At the WC level, the AgAuS (100) surface (space group Cmcm) (8.9 Å slab) shows a calculated band gap of 1.12 eV.